{"formula": "AlBa2O6W", "sg": "I4/mmm", "xc": "DFT (r2SCAN)", "lattice constant a [Å]": 5.605, "lattice constant c [Å]": 7.927}